Computed values

Within PBEsol, Co1 Si1 V1 (P-62m, hexagonal) is found to have a c<sub>13</sub> of 183.3 GPa, a c<sub>33</sub> of 285.5 GPa, a c<sub>44</sub> of 140.6 GPa, a highest spin magnetic moment among all atomic sites of 0.073 Bohr magnetons, an isotropic Poisson ratio (VRH) of 0.290 and a longitudinal wave velocity of the polycrystalline aggregate of 7.581 km s⁻¹.
Within SevenNet-l3i5 (machine-learned potential), Al3 As1 Bi3 In1 (Pmm2, orthorhombic) is found to have a polycrystalline transverse sound velocity of 1.462 km s⁻¹ and a Debye temperature from elastic constants of 153.1 K.
Hg1 S2 Zn1 (Pna2<sub>1</sub>, orthorhombic) (ε<sub>biax</sub> = +1% in the (001) plane) was studied in PET-MAD-S 1.6 (machine-learned potential), where its E<sub>strained</sub> − E<sub>unstrained</sub> equals 1.565 meV/atom and its mean biaxial stress (tension positive) equals 1.099 GPa.
V4CrFe (P4/mmm) (+2% biaxial strain in the (001) plane) was studied in PET-OMAD-S (machine-learned potential) (remark: without LO-TO splitting), where its highest-frequency Γ mode without LO–TO splitting equals 312 1/cm.